Calculated properties

Compound, Symmetry, Theory, Mean electron effective mass [electron masses]
In3Al2P4As, C2, DFT (PBEsol), 0.10